First-principles data

Task: estimate the DFT (PBEsol) result for K2CdThTeS3 (Pm, #6).
Answer: isotropic aggregate V_P 3.276 km/s, transverse elastic wave velocity in the polycrystal 1.699 km/s and Debye temperature (elastic) 184.8 K